Calculated properties

## PtV3O9 (C2/c, monoclinic)
r²SCAN results
spontaneous magnetization: 0.057 T
degree of spin polarisation at the Fermi energy: 55 %

## Ba2Sr3As3 (P6_3/mcm, hexagonal)
r2SCAN+rVV10 results
site-projected magnetic moment of Sr: 0.05 Bohr magnetons

## TlBaIO6 (P-31c)
r²SCAN results
ΔEf: -1.21 eV atom⁻¹

## Na2TlYBr6 (R3, rhombohedral)
r2SCAN+rVV10 results
distance to the convex hull: 33 meV per atom
E_coh: 3.53 eV atom⁻¹
ρ_calc: 4.21 g/cc
formation energy per atom including spin-orbit coupling: -1.727 eV atom⁻¹

## YCu3Ga4 (P4/mmm)
r²SCAN results
L* value: 80
a*: 1
b* (CIELAB color): -2
CIELAB chroma C*: 3

## HfV2O6 (Cm)
r2SCAN+U results
me* (DOS): 7.5 m0
conduction-band effective DOS at room temperature: 5.1e+20 per cm³
energy of the next same-spin conduction band above the lowest conduction band: 0.17 eV
hole effective mass: 20 m0
density-of-states mass md* for holes: 18 m0
effective DOS Nv (T = 300 K): 1.9e+21 per cm³

## NiAuTe2 (R-3m, rhombohedral)
r2SCAN+rVV10 results
number of electrons in occupied 5p states per Te atom: 4.3
centre of gravity of the occupied Te 5p states with respect to the Fermi energy: -3.70 eV

## Rb3Cd2PdF9 (P-3m1, trigonal)
r²SCAN results
distance to the convex hull: 13 meV per atom
E_coh: 3.60 eV atom⁻¹
ρ_calc: 4.98 g/cc

## Cu2SiTe2Se (Cmc2_1, orthorhombic)
r²SCAN results
number of electrons in occupied 3d states per Cu atom: 9.8
Cu 3d-band center vs. VBM (occupied states): -2.39 eV
number of electrons in occupied 3p states per Si atom: 2.4
number of electrons in occupied 5s states per Te atom: 1.8
Te 5s-band center vs. VBM (occupied states): -11.82 eV
number of electrons in occupied 5p states per Te atom: 4.5

## BaAuZn2Ge (I4mm, tetragonal)
r²SCAN results
ΔEf: -0.51 eV atom⁻¹

## CoHf3S6 (R-3, rhombohedral)
HSE results
calculated band gap Eg: 0.00 eV

## KGeSb (R3m)
HSE results
calculated minimum direct band gap: 0.91 eV
calculated band gap with SOC: 0.75 eV
calculated spin-orbit-corrected direct band-gap energy: 0.83 eV